First-principles data

Task: estimate the DFT-LDA result for CuBiF4 (R-3m).
Answer: calculated electronic band gap 0.81 eV

Task: estimate the HSE06@PBE result for tetragonal ordered Hf0.5Zr0.5O2 (P-4m2, #115) (ε_biax = -0.8% in the (001) plane).
Answer: calculated electronic band gap 6.34 eV